DFT results

ωB97X-D3(BJ) predicts that gaseous InCl2(iPr-amd)⁺ (doublet, cation of: dichloro(N,N'-diisopropylacetamidinato)indium) has a Hirshfeld charge on In of 0.63 e, a net charge on each Cl atom from Hirshfeld population analysis of -0.20 e, a Hirshfeld charge on the N,N'-diisopropylacetamidinato ligand of 0.76 e, a spin population (Hirshfeld) of the indium atom of 0.01, a spin population (Hirshfeld) of each chlorine atom of 0.00 and a Hirshfeld spin population on the N,N'-diisopropylacetamidinato ligand of 0.99.